First-principles data

We ran LDA on Lu,Ta-codoped polar orthorhombic Hf₀.₅Zr₀.₅O₂ (Pca2₁) with 3.12% Lu and 3.12% Ta on the cation sites (fully relaxed at zero stress, one Hf₁₅Zr₁₅LuTaO₆₄ special quasirandom structure, uniform switching path that exchanges the polar and spacer layers) (remark: not checked against measurements; the band's highest image may be no saddle; another path to the same state is lower) and found that its ΔE_sw (switching barrier) is 138.7 meV per formula unit.

When the water-solvated [Ti(OH)₄(H₂O)₂] complex (distorted octahedral, S = 0) is calculated with B3LYP-D4/C-PCM with no outer waters, the highest ν_harm is 3840 1/cm.

When a pair made of H in an interstitial position and an O monovacancy in zincite (ZnO) (spin magnetic moments of 0 and 1 μB in charge states +3 and +2, respectively, metastable in charge state +2) is calculated with HISS (remark: one charge is never the lowest (negative U); the pair isn't bound at some charges), the generalized coordinate change ΔQ, charge states +3/+2 is 5.69 amu^½ Å and the maximum displacement of any atom between the q = +3 and q = +2 geometries is 0.40 Å.

When wurtzite AlN with 12.5% Li and 25% Si on the cation sublattice (fully relaxed, single Al₃₀Si₁₂Li₆N₄₈ SQS) is calculated with r2SCAN+rVV10, the effective number of nearest neighbors of Al is 3.8, the average bond length of Al is 1.872 Å, the effective number of nearest neighbors of Li is 3.9, the average bond length of Li is 1.982 Å, the effective number of nearest neighbors of Si is 3.8 and the average bond length of Si is 1.765 Å.

We ran DD-PBE0 on HSE06 geometries on a pair made of O-site N and O-site F in InGaZnO₄ [P2/m] (Ga and Zn ordered in rows, charge +1, spin 1/2, on the O site with 2 Ga and 2 Zn at a mean 2.03 Å and the O site with 3 In and 1 Zn at a mean 2.12 Å, about Cs symmetry, nucleus: F with 1 Zn at 2.20 Å and 3 In at 2.29 to 2.30 Å, part of the defect, 2.86 Å from the atom with the most spin) and found that its isotropic ¹⁹F hyperfine coupling constant is 18.6 MHz, its axial component b of the fluorine-19 hyperfine interaction (A∥ = a_iso + 2b) is 13.7 MHz and its spin density integrated over the atom's Voronoi cell is 0.007 electrons.

We ran RPBE on the clean TiC(100) surface with an adsorbed Ru_6 cluster (most stable configuration found, no reaction with the surface) (remark: the same calculation in r2SCAN+rVV10 missed its lab check; rests on an intact structure that is metastable against reacting with the surface) and found that its E_frag (3 + 3 atoms, fragments adsorbed) is 3.67 eV.

We ran HSE06-D3//r2SCAN+rVV10 on N₂O on Si(100)-(2×1) where every dimer carries one NH₂ on one atom and one H on the other, the NH₂ always on the same side of the row (coverage 0.85 per nm², reacted: split into N2 (unbound) and O (on Si), 1 N-O bond opened) (remark: not checked against measurements; other products may be lower) and found that its reaction energy for chemisorption from the gas, with reaction at the surface (negative = exothermic) is -4.90 eV.

We ran LC-ωPBE-D3(BJ)/SMD//B3LYP-D4 on aqueous-phase Si–N bond breaking by H₃PO₄ in silicon nitride modeled by the Si(OH)₂F-NHSiH₃ cluster (1 M etchant, 3 more waters treated explicitly, associative channel) (remark: this method missed its lab check; the change with temperature is unreliable; ωB97M-V's Si-N barriers are far below those from measured etch rates) and found that its log10 of the per-bond transition state theory rate in s⁻¹ at 80 °C in 1 M etchant is 6.5 and its log10 of the per-bond transition state theory rate in s⁻¹ at 160 °C in 1 M etchant is 5.7.

We ran transition-state theory on r2SCAN on r2SCAN+rVV10 geometries on one NO molecule in hydrogenated a-Si containing 10 atomic percent hydrogen (represented by H₁₂Si₁₀₈) (remark: not checked against measurements; a learned potential made the glass; the search can miss sites where the gas takes an electron or reacts; for the intact gas, which may also react with the glass; may be too low, as a cell with no path isn't counted; uncertain by an order of magnitude or more; a real film may be far more permeable; in some cells the gas reacts beyond the saddle) and found that its log10 of the permeability in mol/(m s Pa) (dilute gas, 25 °C, median from one cell) is -40.7, its log10 of the permeability in mol/(m s Pa) (dilute gas, 200 °C, median from one cell) is -31.4 and its log10 of the permeability in mol/(m s Pa) (dilute gas, 400 °C, median from one cell) is -26.6.

When the reaction HCl(g) → HCl(surface, split or whole) on initially clean GaN(101̄0) with 3.0 adsorbed HCl molecules per nm² (surface unit cell of 0.99 nm²) is calculated with rev-vdW-DF2//r2SCAN+rVV10 (remark: not checked against measurements), the mean energy change of the reaction on going from zero to this coverage is -2.95 eV and the mean reaction energy between 2.0 nm⁻² and this coverage is -2.70 eV.

When the reaction O-H* + Hf(NMe2)4 → O-Hf(NMe2)3* + HNMe2 (Hf(NMe2)4 = tetrakis(dimethylamido)hafnium) at a full inhibitor layer of (dimethylamino)trimethylsilane (bound by SiMe3(NMe2) + H* → SiC3H9* + C2H7N; 3.4 per nm²), less one molecule per cell, on non-crystalline TiO₂ with 4.1 surface OH groups per square nanometer (10 Pa gas pressure, 1.46 nm² cell) is calculated with transition-state theory on rev-vdW-DF2//r2SCAN+rVV10 (remark: not checked against measurements; one patch of a glass that a learned potential made; with estimated vibrations), the activation energy for reaction out of the adsorbed state from the Arrhenius equation at 250 °C is 0.07 eV, the log10 of the forward rate constant from the adsorbed state (s⁻¹) at 250 °C is 8.5, the log10(k_rev/s⁻¹) at 250 °C is 4.2 and the log10 of the reaction probability at 250 °C is -3.9.

We ran HISS on the O-site F dopant in amorphous InGaZnO (In/Ga/Zn = 2/3/1) (O site with d(O–Ga) = 1.91 Å, d(O–Zn) = 1.95, 1.98 Å and d(O–In) = 2.20 Å in the defect-free cell, ε_F at CBM, μ = ½E(F₂) and ½E(O₂)) (remark: a learned potential made the glass; not checked against measurements; one site in one model; the ion has left its site, so it's more like an interstitial near a neutral vacancy) and found that its energy of formation for charge state -1 is 0.32 eV.

When the gas-phase reaction Ge(OEt)4 → GeH(OEt)3 + MeCHO is calculated with ωB97M(2)//PBE0-D3(BJ) (remark: not checked against measurements), the ΔH^‡(298 K), single step is 257.8 kJ mol⁻¹.

We ran scalar-relativistic Hartree-Fock on an isolated neutral Na–Nb atom pair (collision treated classically, repulsive wall only, lowest state found, as a function of relative translational energy) (remark: not checked against measurements) and found that its diffusion cross section at 100 eV is 3.52 Å², its diffusion cross section at 300 eV is 1.92 Å², its diffusion cross section at 1000 eV is 0.952 Å² and its diffusion cross section at 3000 eV is 0.442 Å².

We ran r2SCAN on an O atom (bonded to 2 In and 2 Zn at 1.94 to 2.21 Å) in a-In-Zn-O (cation ratio In:Zn = 1:3) (quenched, defect-free, sample ID 4) (remark: such values missed their lab check; a learned potential made the glass) and found that its ¹⁷O QCC (C_Q) is -0.97 MHz and its EFG asymmetry parameter η is 0.89.

When vacancy-mediated migration of Co in MoP [P6̄m2] (replacing phosphorus, with a phosphorus-site vacancy as its partner) is calculated with r2SCAN (remark: not checked against measurements; an upper bound; activation energies built on it missed their lab check), the in-plane migration barrier, (001) plane is 1.85 eV, the upper bound on the barrier to 3D long-range migration, E_m is 3.14 eV and the highest saddle-point energy for solute jumps, relative to the most stable solute–vacancy pair is 0.63 eV.